Simulation summary

- reduced-density amorphous InGaZnO4 (ρ = 5.53 g cm⁻³), O atom (neighbours Ga at 1.81 Å (which has 4 O), Zn at 1.95 Å (5 O), In at 2.16 Å (5 O); 3.08 Å from the defect) at an O vacancy holding one H (charge +1; as H on metal; the missing O was bonded to 2 In, 1 Ga and 1 Zn; nearest metals Ga at 1.8 Å, In at 2.2 Å, In at 2.6 Å, Zn at 3.6 Å and Zn at 3.7 Å): r2SCAN ΔSCF (remark: not checked against measurements; a learned potential made the glass; includes a lasting rearrangement of the glass; without the cell's charged background, about 0.2 eV higher per unit of positive charge) XPS chemical shift ΔEb of the O 1s level relative to its mean in the defect-free film -0.64 eV